Calculated properties

r2SCAN+rVV10 predicts that ZnLi2S2 in #156 has a magnetic moment of 0.0 Bohr magnetons per atom.
r2SCAN+rVV10 predicts that kyanite (Al2SiO5) has a κ_ph,a (300 K, r2SCAN BTE) of 27.03 W/(m K), a lattice thermal conductivity along the b axis at 300 K (BTE, r2SCAN) of 23.79 W/(m K), a c-axis lattice thermal conductivity at 300 K from the Boltzmann transport equation with r2SCAN of 26.08 W/(m K), a phonon mean-free-path at a normalised accumulated thermal conductivity of 0.5 at 300 K (Peierls–Boltzmann equation, r²SCAN) of 96.0 nm, a κ_L (avg., isotopically pure, 300 K, r2SCAN-BTE) of 25.64 W/(m K) and a relative weight of four-phonon processes in the scattering of heat-conducting phonons at 300 K (r2SCAN Boltzmann transport) of 1.9 %. Experiment gives it a thermal conductivity of 14.1 W/(m K) (kyanite, 298 K, mean over directions, natural) and a thermal conductivity of 14.16 W/(m K) (kyanite, 293 K).
r2SCAN meta-GGA gives Sn6Mn6Ho in #191 a bulk modulus B_0 of 65 GPa.
r2SCAN meta-GGA gives delafossite cuprous aluminate in #166 a magnetic moment of 0.0 Bohr magnetons per atom.
PBEsol, with HSE06's band energies predicts that Al2Zn2S5 in #4 has an acoustic-phonon resistivity share ρ_ac/ρ for electrons (nearest 5%) of 5 %, a momentum relaxation time τ_m of electrons of 40 fs, an electron mobility along the highest-mobility axis (full matrix elements) of 250 cm²/Vs, an abs(S) at n_e = 10¹⁸ cm⁻³ (same model) of 290 μV K⁻¹, a conduction-band density-of-states mass from the HSE06 band structure of 0.28 m₀ and a product of the electron mobility and the 3/2 power of the relative DOS effective mass of 35 cm²/Vs.
r2SCAN meta-GGA gives Sc4SiN3 in P63/mmc an RMS Fermi velocity v_F,rms of 6.28 10⁵ m/s, a plasma frequency for light polarized along a of 3.95 eV, a plasma frequency ω_p along b of 3.95 eV and a Drude plasma frequency for E ∥ c of 1.56 eV.
r2SCAN meta-GGA predicts that a (112)-oriented tetragonal calcium titanium oxide perovskite surface has a surface energy γ of 1.2 J/m².
DFT (PBEsol) gives chalcopyrite-type ZGP (temperature: 300) a c-axis lattice thermal conductivity at 300 K (BTE, PBEsol) of 40.74 W/(m K). When it is measured, the thermal conductivity is 36 W/(m K) (chalcopyrite, single crystal, along c).
HSE06 hybrid DFT predicts that BeZnTe2 in #122 has a calculated minimum direct energy gap of 2.85 eV, a crystallographic density D_x of 5.38 g/cm^3 and a formation energy ΔE_cp relative to the most competing phases of 11 meV atom⁻¹.
r2SCAN+rVV10 predicts that Sr6Y2Al4O15 in C2 has a G of 60 GPa and a Young's modulus of 151 GPa.
r2SCAN meta-GGA predicts that PrPtIn in P-62m has a crystallographic density D_x of 10.65 g/cm^3, a formation energy ΔE_cp relative to the most competing phases of -69 meV atom⁻¹ and a DOS at E_F of 0.81 per eV per atom.
r2SCAN meta-GGA gives a (31-1)-oriented Ga2Fe8Si surface in #12 a surface energy γ of 2.0 J/m².
r2SCAN meta-GGA predicts that a (001)-oriented ordered Sn0.75Ge0.25O2 surface in #71 has a surface energy γ of 1.2 J/m².
r2SCAN meta-GGA gives W2NiP3 in C2/m a bulk modulus B_0 of 216 GPa.
r2SCAN meta-GGA gives Ca3MoO6 in R-3 an absolute ratio of negative- to positive-Grüneisen mode contributions to thermal expansion at 300 K, calculated with r²SCAN of 3 % and a mean linear thermal expansion coefficient at 300 K within the full quasi-harmonic approximation (r2SCAN) of 8.6 ×10⁻⁶ K⁻¹.
r2SCAN meta-GGA gives CuInSeS in I212121 a crystallographic density D_x of 5.26 g/cm^3, a formation energy ΔE_cp relative to the most competing phases of 5 meV atom⁻¹ and an E_coh per atom of 3.54 eV/atom.